{"formula": "La2Au2SnSi", "sg": "P3m1", "xc": "r²SCAN", "unscreened Drude ħω_p [eV]": 1.80, "unscreened plasma energy (minimum over polarisation directions) [eV]": 0.88, "energy of the lowest-lying plasmon [eV]": 12.69, "solar absorptance of an opaque sample [%]": 48, "VLT (10 nm film) [%]": 32, "hyperbolic bandwidth [eV]": 0.00}
{"formula": "Nb3AlB4", "sg": "Pmmm", "xc": "r²SCAN", "unscreened Drude ħω_p [eV]": 4.54, "unscreened plasma energy (minimum over polarisation directions) [eV]": 2.98, "energy of the lowest-lying plasmon [eV]": 21.90, "solar absorptance of an opaque sample [%]": 44, "VLT (10 nm film) [%]": 20, "hyperbolic bandwidth [eV]": 0.00}
{"formula": "La8PdAu2", "sg": "C2/m", "xc": "r²SCAN", "unscreened Drude ħω_p [eV]": 2.40, "unscreened plasma energy (minimum over polarisation directions) [eV]": 2.14, "energy of the lowest-lying plasmon [eV]": 10.80, "localised surface plasmon Q factor (−ε1/ε2) for 633 nm light": 0.54, "solar absorptance of an opaque sample [%]": 34, "VLT (10 nm film) [%]": 24}
{"formula": "Hf2TiRu", "sg": "P4/mmm", "xc": "r²SCAN", "unscreened Drude ħω_p [eV]": 3.61, "unscreened plasma energy (minimum over polarisation directions) [eV]": 2.98, "energy of the lowest-lying plasmon [eV]": 15.13, "solar absorptance of an opaque sample [%]": 46, "VLT (10 nm film) [%]": 27, "hyperbolic bandwidth [eV]": 0.00}
{"formula": "La3Pt2Sn4", "sg": "C2/m", "xc": "r²SCAN", "unscreened Drude ħω_p [eV]": 2.51, "unscreened plasma energy (minimum over polarisation directions) [eV]": 2.08, "energy of the lowest-lying plasmon [eV]": 12.16, "solar absorptance of an opaque sample [%]": 51, "VLT (10 nm film) [%]": 30, "hyperbolic bandwidth [eV]": 0.00}
{"formula": "TiAuIn", "sg": "P63/mmc", "xc": "r²SCAN", "unscreened Drude ħω_p [eV]": 3.24, "energy of the lowest-lying plasmon [eV]": 12.43, "solar absorptance of an opaque sample [%]": 47, "VLT (10 nm film) [%]": 29, "hyperbolic bandwidth [eV]": 0.00, "mean imaginary dielectric constant ε₂ due to interband transitions at wavelengths of 800 to 2500 nm": 36}
{"formula": "Ca2Ni3Ge", "sg": "R-3m", "xc": "r²SCAN", "unscreened Drude ħω_p [eV]": 4.28, "unscreened plasma energy (minimum over polarisation directions) [eV]": 3.48, "energy of the lowest-lying plasmon [eV]": 12.27, "localised surface plasmon Q factor (−ε1/ε2) for 633 nm light": 0.78, "solar absorptance of an opaque sample [%]": 36, "VLT (10 nm film) [%]": 41}
{"formula": "AgInGa2", "sg": "P21/m", "xc": "r²SCAN", "unscreened Drude ħω_p [eV]": 7.44, "unscreened plasma energy (minimum over polarisation directions) [eV]": 6.83, "energy of the lowest-lying plasmon [eV]": 12.21, "localised surface plasmon Q factor (−ε1/ε2) for 633 nm light": 0.84, "solar absorptance of an opaque sample [%]": 21, "VLT (10 nm film) [%]": 13}
{"formula": "Ba5Pd2Ag", "sg": "I4/mcm", "xc": "r²SCAN", "unscreened Drude ħω_p [eV]": 1.76, "unscreened plasma energy (minimum over polarisation directions) [eV]": 1.51, "energy of the lowest-lying plasmon [eV]": 7.27, "localised surface plasmon Q factor (−ε1/ε2) for 633 nm light": 0.55, "solar absorptance of an opaque sample [%]": 45, "VLT (10 nm film) [%]": 45}
{"formula": "Ta3Ir4Ga", "sg": "Pmmm", "xc": "r²SCAN", "unscreened Drude ħω_p [eV]": 5.99, "unscreened plasma energy (minimum over polarisation directions) [eV]": 3.01, "energy of the lowest-lying plasmon [eV]": 15.39, "solar absorptance of an opaque sample [%]": 40, "VLT (10 nm film) [%]": 19, "hyperbolic bandwidth [eV]": 0.00}
{"formula": "Nb2Cr3Al", "sg": "R-3m", "xc": "r²SCAN", "unscreened Drude ħω_p [eV]": 4.22, "unscreened plasma energy (minimum over polarisation directions) [eV]": 3.87, "energy of the lowest-lying plasmon [eV]": 9.20, "solar absorptance of an opaque sample [%]": 37, "VLT (10 nm film) [%]": 13, "hyperbolic bandwidth [eV]": 0.00}
{"formula": "CaCuAg2Al2", "sg": "Cmmm", "xc": "r²SCAN", "unscreened Drude ħω_p [eV]": 5.33, "unscreened plasma energy (minimum over polarisation directions) [eV]": 4.18, "energy of the lowest-lying plasmon [eV]": 12.06, "localised surface plasmon Q factor (−ε1/ε2) for 633 nm light": 0.53, "solar absorptance of an opaque sample [%]": 33, "VLT (10 nm film) [%]": 32}
{"formula": "Y2PdAu3Al4", "sg": "P-4m2", "xc": "r²SCAN", "unscreened Drude ħω_p [eV]": 5.09, "unscreened plasma energy (minimum over polarisation directions) [eV]": 3.80, "energy of the lowest-lying plasmon [eV]": 12.60, "localised surface plasmon Q factor (−ε1/ε2) for 633 nm light": 0.57, "solar absorptance of an opaque sample [%]": 36, "VLT (10 nm film) [%]": 41}
{"formula": "IrPtSi2", "sg": "Pmc21", "xc": "r²SCAN", "unscreened Drude ħω_p [eV]": 4.00, "unscreened plasma energy (minimum over polarisation directions) [eV]": 2.93, "energy of the lowest-lying plasmon [eV]": 21.49, "solar absorptance of an opaque sample [%]": 57, "VLT (10 nm film) [%]": 32, "hyperbolic bandwidth [eV]": 0.37}
{"formula": "LaPd9Sn2", "sg": "P4/mmm", "xc": "r²SCAN", "unscreened Drude ħω_p [eV]": 2.83, "unscreened plasma energy (minimum over polarisation directions) [eV]": 2.38, "energy of the lowest-lying plasmon [eV]": 20.92, "localised surface plasmon Q factor (−ε1/ε2) for 633 nm light": 0.06, "solar absorptance of an opaque sample [%]": 41, "VLT (10 nm film) [%]": 18}
{"formula": "CaAu4InGa2", "sg": "R-3m", "xc": "r²SCAN", "unscreened Drude ħω_p [eV]": 5.95, "unscreened plasma energy (minimum over polarisation directions) [eV]": 3.78, "energy of the lowest-lying plasmon [eV]": 11.99, "localised surface plasmon Q factor (−ε1/ε2) for 633 nm light": 0.81, "solar absorptance of an opaque sample [%]": 26, "VLT (10 nm film) [%]": 22}